SiF2* → SiF* + F* on Mo(321) by rev-vdW-DF2 (remark: not checked against measurements) => reaction energy relative to isolated adsorbed species, without coadsorbate interactions -0.86 eV
atomic Rh adsorbed on Rh(111) by optB88-vdW//rev-vdW-DF2 (remark: the same calculation in rev-vdW-DF2 missed its lab check) => formation energy with respect to Rh(s) 1.47 eV
Al2O3 glass, reaction Al-O + HBr → Al-Br + H-O of one molecule with one Al-O bond, at one 1.72 Å bond picked for a low product, with the attacked Al bonded to 4 O, and the leaving O to 3 Al at angles of 127° and 148° to the bond, before the molecule comes by r2SCAN+rVV10 (remark: a learned potential made the glass) => Bader charge on Al at the site of attack 2.48 e, Bader charge on the leaving O atom -1.66 e
electron-induced dipolar dissociation of gaseous ZnCl2(AsH3) into Cl⁻ and ZnCl(AsH3)⁺ by PBE0-D3(BJ)//ωB97X-D3(BJ) (remark: not checked against measurements) => minimum energy thermochemically required for the reaction at 0 K 7.21 eV